DFT results

Crystal & Symmetry & Theory & Result \\
\hline
P212121 GeF2(100) on R-3 MgTiO3(01-12), fit 2 & - & r2SCAN+rVV10 with HSE06 band edges & valence band discontinuity ΔE$_{v}$ (positive if higher in GeF$_{2}$) 1.20 eV; conduction band discontinuity ΔE$_{c}$ (positive if higher in GeF$_{2}$) 1.08 eV \\
film of cubic PbTiO$_{3}$ (110) on NaInSe$_{2}$ (10$\bar{1}$4) & - & r2SCAN+rVV10 & work of separation (WoS) 0.776 J/m²; shortest distance across the interface 2.22 Å; interface dipole -0.329 eV \\
Fe$_{3}$Co$_{7}$(31$\bar{2}$) & No. 12 & r²SCAN & work function φ 4.86 eV \\
In (101)/Ca-terminated orthorhombic perovskite-type CaZrO$_{3}$ (010) interface & - & r2SCAN+rVV10 & metal–substrate distance 2.64 Å \\
rhombohedral GeTe (11$\bar{2}$0) on BaZnO$_{2}$ (10$\bar{1}$0) & - & r2SCAN+rVV10 with HSE06 band edges & valence band discontinuity ΔE$_{v}$ (positive if higher in GeTe) 2.47 eV; conduction band discontinuity ΔE$_{c}$ (positive if higher in GeTe) -0.802 eV \\
AgCuGa2Se4 & I-4 & r²SCAN & shear elastic modulus 24 GPa; E-modulus 64 GPa \\
P-4m2 AlGaAs2(001) [zincblende (100)] on Fm-3m YN(100) & - & r2SCAN+rVV10 with HSE06 band edges & valence band discontinuity ΔE$_{v}$ (positive if higher in AlGaAs$_{2}$) 0.915 eV; conduction band discontinuity ΔE$_{c}$ (positive if higher in AlGaAs$_{2}$) 1.60 eV \\
La$_{3}$YO$_{6}$ & No. 148 & r²SCAN & calculated smallest direct band-gap energy E$_{g}$,dir 4.32 eV \\